Computed values

At the HSE06 level, InB4NAs4 in No. 160 shows a ΔHf of -0.11 eV/atom.
At the r²SCAN+rVV10 level, Sn3MoS6Se2 in No. 156 shows a ΔHf of -0.53 eV/atom.
According to MACE-MPA-0 (machine-learned potential), BeInAlSe2S2 in No. 5 has a ΔHf of -0.79 eV/atom.
According to PET-MAD-S 1.6 (machine-learned potential), Ca4Mg2Sb3As in No. 8 has a ΔHf of -1.12 eV/atom.
According to OFR2, CuRh3Al4 in Pmmm has a ΔHf of -0.85 eV/atom.
At the rVV10 level, YLu3Zn2In2 in No. 107 (remark: doubtful: it includes the strain energy of another functional's geometry) shows a ΔHf of -0.37 eV/atom.
According to OFR2, Zr4RhGe in No. 97 has a ΔHf of -0.64 eV/atom.
According to r2SCAN, MgZn2CdSTe3 in Pm has a ΔHf of -0.76 eV/atom.
At the r²SCAN+D3(BJ) level, In2Ga2PSb3 in No. 8 shows a ΔHf of -0.24 eV/atom.
At the r2SCAN level, Ta2WCO2 in Amm2 shows a ΔHf of -1.00 eV/atom.
According to HSE06, MgBe7S5Se3 in P3m1 has a ΔHf of -1.10 eV/atom.
At the TPSS level, Hf2NbN2 in No. 160 (remark: doubtful: it includes the strain energy of another functional's geometry) shows a ΔHf of -1.15 eV/atom.